First-principles data

We ran revPBE on the (001) surface plane of C49 TiSi2 (Cmcm) (t_film = 5.3 Å) (remark: doubtful: it includes the strain energy of another functional's geometry) and found that its surface energy is 1.59 J/m².

We ran PET-OMat-S (machine-learned potential) on the (001) surface of Ni2PAsS2 (P21) (11.3 Å film) and found that its surface energy is 0.42 J/m².

We ran PET-OMat-S (machine-learned potential) on the (10-10) surface of IrCo3Ru2 (P-3m1) (6.8 Å film) and found that its surface energy is 2.45 J/m².

We ran MEAM (force field) on the (111) surface plane of L12 Pd3Fe (Pm-3m) (t_film = 11.2 Å) and found that its surface energy is 1.78 J/m².

We ran DFT-PBE on the (10-10) surface plane of MoAl5 intermetallic (P6_322) (t_film = 8.5 Å) and found that its surface energy is 1.90 J/m².

When the (10-10) surface plane of chromium nickel antimonide (Cr3NiSb4) (P-3m1) (t_film = 10.3 Å) is calculated with DFT-PBEsol, the surface energy is 1.09 J/m².

When the (111) surface plane of Rb2SbCl6 (Fm-3m) (t_film = 17.5 Å) is calculated with optB88-vdW (remark: doubtful: it includes the strain energy of another functional's geometry), the surface energy is 0.19 J/m².

When the (11-20) surface plane of δ-WN (t_film = 5.7 Å) is calculated with DFT-PBE, the surface energy is 1.65 J/m².